Computed values

## hydroxylated α-cristobalite SiO2(101) (single silanols, 4.9 OH/nm²), band of the O-H stretch of hydrogen-bonded OH bonded to Si (one mode per cell) at the reacting site after the step O-HfCl2(OH)* + H2O → O-HfCl(OH)2* + HCl (earlier: HfCl4 binds at O-H and loses Cl as HCl, then H2O replaces the grafted group's Cl with OH, releasing HCl), 1.6 nm² cell
r2SCAN+rVV10 results
remark: such values missed their lab check in r2SCAN+rVV10; the product may have lower forms; rough for a hydrogen-bonded group
Morse-estimated fundamental ν01: 3091 cm-1

## α-Al2O3(1-102) (hydroxylated, terminal OH: 4.1 nm⁻², bridging OH: 4.1 nm⁻²), band of the O-H stretch of hydrogen-bonded OH bonded to three Al (the 3rd highest in wavenumber of 3 such; one mode per cell) at the reacting site after the step O-H* + SiMe3(NMe2) → O-SiMe3* + HNMe2, 1.2 nm² cell
r2SCAN+rVV10 results
remark: such values missed their lab check in r2SCAN+rVV10; the product may have lower forms; rough for a hydrogen-bonded group
Morse-estimated fundamental ν01: 2464 cm-1